Simulation summary

According to RPBE + a Boltzmann size-effect model, L10 CuAu ((001) single crystal, transport along [100], fully diffuse surface scattering (p = 0)) (remark: not checked against measurements; its bulk resistivity comes from a calculation that missed its lab check; the lattice has imaginary phonons at 295 K in one or more functionals) has a resistivity at 295 K for a film thickness of 5 nm of 10.4 micro-ohm cm, a resistivity at 295 K for a film thickness of 10 nm of 7.33 micro-ohm cm and a resistivity at 295 K for a film thickness of 20 nm of 5.48 micro-ohm cm.
According to B3LYP-D4/C-PCM with 12 explicit outer waters, the uncharged aqueous species [Sn(H3SiO4)(OH)3(H2O)2] (octahedral, singlet, ligand bound by 1 O, protonated at O ×3; ligand, in any protonation state: silicate) has an average Sn–O bond distance to the ligand of 2.025 Å, a mean Sn–O(hydroxo) distance of 2.043 Å, an average tin–water bond length of 2.212 Å, a number of H-bonds donated by the solute to the outer waters of 7 and a number of hydrogen bonds accepted from outer-sphere water molecules of 6.
According to RPBE//rev-vdW-DF2, CH3 adsorbed on Si-terminated MnP-type RhSi(011) (axes b < a < c) (remark: the same calculation in rev-vdW-DF2 missed its lab check on binding energies) has a harmonic ΔG_ads at 200 °C, 10 Pa of -1.04 eV, a harmonic ΔG_ads at 300 °C, 10 Pa of -0.81 eV and a harmonic ΔG_ads at 400 °C, 10 Pa of -0.58 eV.
According to ωB97M-V without VV10//ωB97X-D3(BJ), gaseous Co(allyl) (name: (allyl)cobalt) (remark: not checked against measurements) has a mean static electronic polarizability ⟨α⟩ of 10.4 Å^3.
At the r²SCAN-D4/SMD//B3LYP-D4 level, the formation of GeH3(OH) and GeCl3(OH) from H2O and GeCl3(OGeH3) in aqueous solution (un-ionized molecules at 1 M in pure water, without explicit solvation) (remark: checked against only a few measurements) shows a change in Gibbs energy on reaction at 25 °C of 2.0 kJ/mol.
At the PBEsol level, RP-phase Ca3Hf2O7 (Cmc21, zero stress, ideal RP cell axes, a ≤ b) (remark: not checked against measurements) shows a site-averaged Hf polar displacement δ_a of 0.039 Å, a b component of the average Hf polar displacement of 0.039 Å, an average polar shift of Hf in the c direction of 0.000 Å and a polarization estimated from nominal ionic charges of 14.4 μC/cm2.
According to transition-state theory on r²SCAN+rVV10, a Cu self-adatom on Cu(100) in the presence of 0.25 ML O (remark: not checked against measurements; the added element's arrangement is assumed) has a hop frequency per pathway in the easiest direction at 25 °C of 0.32 s⁻¹, a hop frequency per pathway in the easiest direction at 100 °C of 140 s⁻¹, a hop frequency per pathway in the easiest direction at 250 °C of 140000 s⁻¹ and a hop frequency per pathway in the easiest direction at 400 °C of 6.4e+06 s⁻¹.
According to ωB97M-V//r²SCAN+rVV10, SiH2Cl2 on Cl-terminated Si0.5Ge0.5(100)-(2×1), with one Cl per dimer atom (molecular adsorption, coverage 0.82 nm⁻²) (remark: not checked against measurements; one random arrangement of the alloy) has an adsorption energy, negative when adsorption is favourable of -0.29 eV.
According to r²SCAN, a Ga atom (bonded to 5 O; 3.35 Å from the defect) at interstitial H (charge -1; as H on metal; nearest metals In at 1.8 Å, Zn at 2.1 Å, In at 2.6 Å, Zn at 2.8 Å and In at 3.0 Å) in amorphous multicomponent oxide with In, Ga and Zn cations in a mole ratio of 4:1:1 (remark: not checked against measurements; a learned potential made the glass; usually not the lowest form at this charge; without the cell's charged background, about 0.2 eV higher per unit of positive charge; with the core hole its sign may differ) has an initial-state Ga 1s core-level binding energy shift relative to the Ga average in the defect-free film of 0.23 eV and an initial-state Ga 1s core-level binding energy shift relative to the same atom in the defect-free structure of 0.12 eV.
At the r²SCAN ΔSCF on r²SCAN+rVV10 geometries level, clean TiN(100) (remark: its lab check passed, but had no case like this) shows a N 1s XPS peak position in the bulk (interior line, binding energy from the Fermi level, calibrated to one measured peak) of 397.22 eV.
At the HSE06 ΔSCF on r²SCAN+rVV10 geometries level, a Bi atom (bonded to 3 Cl) of gaseous bismuth trichloride (BiCl3) (single molecule in vacuum) (remark: its lab check passed, but lacked some of these elements) shows a core-level Bi 4f7/2 binding-energy shift (relative to Bi bonded to 3 C in gaseous BiMe3) of 3.40 eV.
At the PBEsol ΔSCF on r²SCAN+rVV10 geometries level, a surface Co atom (bonded to 9 Co, and to O of the adsorbate; 0.1 Å above the adsorbate-free surface's top heavy atom; one of 3 alike) beside adsorbed atomic O on bare Co(0001) (coverage 1.19 per nm²) (remark: its calibration, in a metal, may not carry over; about the mean of a spin-split line) shows a Co 2p3/2 binding energy (referenced to the Fermi level, calibrated to one measured line) of 778.35 eV.
According to PBE0-D3(BJ), the gas-phase reaction [NbMe5]2 → 2 NbMe5 (remark: not checked against measurements; the dimer is a loose pair) has a ΔH_diss at 298 K of 14.6 kJ/mol and a reaction entropy change at 298 K, 1 bar of 155 J/(mol K).
According to RPBE + a Boltzmann size-effect model, tetragonal tin monophosphide (Fuchs–Sondheimer p = 0, no grain-boundary scattering, averaged over orientations) (remark: not checked against measurements; its bulk resistivity comes from a calculation that missed its lab check) has a resistivity at 295 K for a film thickness of 5 nm of 70.0 micro-ohm cm, a resistivity at 295 K for a film thickness of 10 nm of 50.4 micro-ohm cm, a resistivity at 295 K for a film thickness of 20 nm of 39.8 micro-ohm cm and a resistivity at 295 K for a film thickness of 50 nm of 33.5 micro-ohm cm.
According to r²SCAN, an O atom (bonded to 1 In and 2 Ga; 3.16 Å from the defect) at interstitial H (charge +1; as a hydroxyl; nearest metals Ga at 2.3 Å, Zn at 2.4 Å, Zn at 2.7 Å, Zn at 2.7 Å and Ga at 3.2 Å) in amorphous In-Ga-Zn oxide (In:Ga:Zn = 1:3:2) (remark: such values missed their lab check; a learned potential made the glass) has a ¹⁷O quadrupole coupling constant (C_Q) of 4.76 MHz and an electric field gradient asymmetry parameter of 0.73.
At the PBE0-D3(BJ)//ωB97X-D3(BJ) level, gaseous Pt(CO)2(PF3) (name: dicarbonyl(trifluorophosphine)platinum) (remark: not checked against measurements) shows a vertical IP of 9.31 eV, an AIE of 8.36 eV, an EA_v of 1.27 eV, an EA (adiabatic) of 1.57 eV and a vertical detachment energy of the anion of 1.73 eV.
At the HSE06 level, a Mo_Hf center in monoclinic hafnia (charge -1, spin 3/2, about C1 symmetry, nucleus: O with 3 Hf at 2.08 to 2.13 Å, 2.69 Å from the atom with the most spin) shows a principal component of A(¹⁷O) with the smallest absolute value of -9.32 MHz, an intermediate-magnitude principal value of the ¹⁷O hyperfine tensor of -9.59 MHz, a ¹⁷O HFC principal value A_ii (greatest in magnitude) of -15.0 MHz and a core correction A_1c to the ¹⁷O Fermi-contact hyperfine coupling of 1.29 MHz.
According to r²SCAN-D4//ωB97X-D3(BJ), the gas-phase dissociative electron attachment e⁻ + Al(C5Me5)Me2 → AlMe2⁻ + C5Me5 (remark: not checked against measurements) has a thermodynamic threshold (T = 0 K) of 2.30 eV.
At the LAK level, V_O in TiN(001)/m-ZrO2(010)/TiN(001) with 5.5×10¹⁴ cm⁻² extra O (N = 9.2×10¹³ cm⁻², 2.0 Å from the electrode's outermost plane at interface 2, site with 1 Ti and 2 Zr bonds) (remark: one site in one model; the defect moves or rebonds away from this site) shows a Bader electrons gained by the electrode from the defect of 1.01.
According to r²SCAN+rVV10, the reaction MoO2Cl2 → MoO2Cl* + Cl* (dissociative adsorption) on bare Nb(110) (1.23 nm² cell) (remark: other bonds change too) has a zero-point energy correction to the reaction energy from the separated reactants to the product of -0.02 eV.
According to harmonic transition-state theory on r²SCAN+rVV10//rev-vdW-DF2, the elementary step WOBr4* + * → WBr4* + O* on W(110) (remark: the same calculation in rev-vdW-DF2 missed its lab check on barriers; only an estimate, as no saddle converged; a reactant or product has no intact minimum) has a log10 of the reverse reaction rate per site in s⁻¹ at unit coverages and 300 °C of -0.3.
According to PBEsol (partly with r²SCAN force constants) + T-matrix and Boltzmann transport, Bi on Al's site in wurtzite AlN in P63mc (neutral, 1e20 defects/cm³) (remark: the same calculation in r2SCAN missed its lab check) has a phonon thermal conductivity normal to the c-axis at 300 K of 88.1 W/m-K and a lattice thermal conductivity along the c axis at 300 K of 91.8 W/m-K.
According to r²SCAN, an O atom (neighbours Zn at 2.01 Å (which has 4 O), In at 2.15 Å (5 O), Zn at 2.22 Å (4 O), In at 2.22 Å (4 O); 3.47 Å from the defect) at an O vacancy (charge +1; the missing O was bonded to 4 In; nearest metals In at 2.1 Å, In at 2.2 Å, In at 2.5 Å, In at 2.6 Å and In at 3.6 Å) in amorphous multicomponent oxide with In, Ga and Zn cations in a mole ratio of 3:1:1 (remark: a learned potential made the glass; the structure isn't a minimum in HSE06; this form is never the stable one in HSE06) has a s-orbital spin population in the atom's PAW sphere of 0.009 electrons and an atomic p spin population (PAW sphere) of 0.093 electrons.
At the PBEsol level, an Au_Zn center in zinc(II) oxide (q = -1, Au displaced from the lattice site after relaxation) shows a closest Au···O contact distance among O atoms adjacent to Au or to its site before relaxation of 2.05 Å, a stretching constant k(Au–O) for the nearest O among atoms neighboring Au or its starting site of 11.6 eV/Å², an Au–O distance for the 2nd nearest O atom among the neighbors of Au and of its initial site of 2.06 Å, a spring constant for stretching between gold and the 2nd closest oxygen atom adjacent to it or to its initial position of 10.7 eV/Å², a closest Au···Zn contact distance among Zn atoms adjacent to Au or to its site before relaxation of 2.57 Å and a stretching constant k(Au–Zn) for the nearest Zn among atoms neighboring Au or its starting site of 4.5 eV/Å².